## AlGaSTe2 [Cc, monoclinic]
optB88-vdW results
remark: doubtful: it includes the strain energy of another functional's geometry
energy of mixing from Ga2STe2 and Al2STe2 in the Imm2 structure: 2.365 meV/atom